First-principles data

* 4H-Ge, electrons in the conduction band: HSE06 with spin–orbit coupling thermopower at 300 K for a doping level of 1e+19 cm⁻³ -130 μV/K, thermopower at 300 K for a doping level of 1e+20 cm⁻³ -107 μV/K, thermopower at 300 K for a doping level of 1e+21 cm⁻³ -37 μV/K
* ZnTi2O2(PO4)2 (Fdd2): r2SCAN rms vibrational amplitude of Zn in the a direction at 298 K 0.110 Å, b-axis RMS displacement of Zn at 298 K 0.106 Å, Zn c-axis RMS displacement at 298 K 0.107 Å, rms vibrational amplitude of Ti in the a direction at 298 K 0.070 Å, b-axis RMS displacement of Ti at 298 K 0.080 Å, Ti c-axis RMS displacement at 298 K 0.070 Å
* CoTi2Te4 (C2/m): r2SCAN with spin–orbit coupling mL(Co) with the spin axis along [−0.48 0 1] 0.070 μB, mL(Ti) with the spin axis along [−0.48 0 1] -0.031 μB
* ScTi4Pt5 (P4/mmm): r2SCAN AFM–PM transition temperature TN 143 K
* MgIr2Si (Cmcm): r2SCAN magnitude of e²qQ/h at the Ir site 83.6 MHz, highest nuclear quadrupole resonance frequency of iridium 45.3 MHz
* ZnSc2O4 (Fd-3m), substitutional cobalt impurity at the zinc site, growth conditions giving the lowest defect formation energy: r2SCAN with HSE06 band edges (remark: further charges may be stable) energy of formation for net charge 0 with the electron chemical potential at the VBM 0.27 eV
* Ba2CaRh (Immm): r2SCAN+rVV10 Vzz at the Ba nucleus -2.31 ×10²¹ V/m², quadrupole asymmetry parameter for barium 0.56, magnitude of e²qQ/h at the Ba site 13.2 MHz, highest nuclear quadrupole resonance frequency of barium 6.94 MHz, Vzz at the Ca nucleus -4.46 ×10²¹ V/m², quadrupole asymmetry parameter for calcium 0.07
* PdAu2Sn2 (C2/c), Au-197 Moessbauer spectrometry: r2SCAN quadrupole splitting ΔEQ of Au 1.09 mm/s, Vzz at the Au nucleus 10.1 ×10²¹ V/m², quadrupole asymmetry parameter for gold 0.36